First-principles data

Y2O3 [R-3c] by DFT (PBEsol) => ε_∞ (isotropic average) 4.221, directionally averaged long-wavelength refractive index 2.054, signed birefringence (n_ε − n_ω) -0.058 [experiment: Y2O3 (Ia-3): electronic permittivity 3.72 (square of refractive index), refractive index 1.92 (average index)]